Q: What does r2SCAN give for ordered Cs0.5Rb0.5F in Pmmn?
A: The magnetic moment per atom is 0.00 μB per atom.

Q: What does HSE06 give for BiO6Ra2Sb in Fm-3m?
A: The magnetic moment per atom is 0.00 μB per atom.

Q: What does r2SCAN give for BaSi8 in P-3m1?
A: The magnetic moment per atom is 0.00 μB per atom.

Task: estimate the r2SCAN+rVV10 result for CsAsOF4 in P21/c.
Answer: mass density 4.42 g cm⁻³, signed distance to the hull of all other phases (positive above) -19 meV per atom and E_coh per atom 3.96 eV/atom

Task: estimate the r2SCAN+rVV10 result for AlGaNa2Si2 in P-6m2.
Answer: mean atomic volume 22.6 Å³ per atom

Task: estimate the r2SCAN result for Br2H12Sr6Zn in P-3.
Answer: heat of formation -0.82 eV/atom

Q: What does r2SCAN give for Ge2SrZn2 in I4/mmm?
A: The mean atomic volume is 20.3 Å³ per atom.

Task: estimate the HSE06 result for Ba2AlNbO6 (barium aluminum niobate) in R-3m.
Answer: calculated band-gap energy 4.22 eV

Task: estimate the r2SCAN result for CuF2O3Re in P2_1/m.
Answer: magnetic moment per atom 0.00 μB per atom

Q: What does HSE06 give for AgRbTe in I4_1md?
A: The calculated smallest direct gap is 1.21 eV.

Task: estimate the r2SCAN, for the best-conducting or the mean polarisation result for TiTaMo3S10 in Cm (wavelength: 633, thickness: 10) (remark: above a zero of ε1 at 0.14 eV that is too damped to count).
Answer: lowest plasmon energy for the most conductive or the average polarisation 21.85 eV

Q: What does r2SCAN give for Tl7Tm in Im-3m?
A: The mean atomic volume is 28.3 Å³ per atom.

Task: estimate the r2SCAN result for Au2BiLi in Cmcm.
Answer: minimum over directions of the r2SCAN phonon-limited resistivity ρ at 300 K 17.70 micro-ohm cm

Task: estimate the PBEsol with the coupling to phonons result for GaRu2Zr in Fm-3m.
Answer: γ 13.14 mJ/(mol K²)

Q: What does r2SCAN+rVV10 give for I5La3Li2 in P-3m1?
A: The mass density is 5.89 g cm⁻³ and the E_coh per atom is 3.61 eV/atom.

Task: estimate the a learned potential, on a structure that the potential relaxed and DFT didn't result for Ca3MgN4Ti in Pnna.
Answer: volume after relaxation with a machine-learning interatomic potential instead of DFT 14.68 Å³ per atom, MLFF formation energy E_form of the MLFF-optimised structure without DFT re-optimisation -1.127 eV/atom and energy relative to competing phases from a machine-learning potential, on a geometry optimized with the potential but not with DFT 69 meV per atom